DFT results

We ran DFT-HSE06 on the (010) surface of Ti6WIr5 (space group Cmmm) (12.9 Å film) (remark: doubtful: it includes the strain energy of another functional's geometry) and found that its surface energy is 2.08 J/m². When a neutral Pd-on-Al antisite defect (Pd(Al)) in BaPdZnAl (space group R3m, No. 160) (32-atom cell, from the pure elements) is calculated with PET-OMat-S (machine-learned potential), the formation energy is -0.08 eV.